hydroxylated ($\bar{1}$11) surface of monoclinic ZrO$_2$ with 4.5 bridging OH groups per nm², surface Zr atom (bonded to 7 O, and to O of the adsorbate; 1.7 Å below the adsorbate-free surface's top heavy atom) beside intact adsorbed Si(OEt)4, θ = 0.75 nm⁻²
functional: r2SCAN+rVV10
remark: a bond of the surface opens
length of the shortest zirconium–oxygen bond: 2.01 angstrom
longest Zr–O bond length: 2.38 angstrom
zirconium–oxygen bond distance to the adsorbate: 2.56 angstrom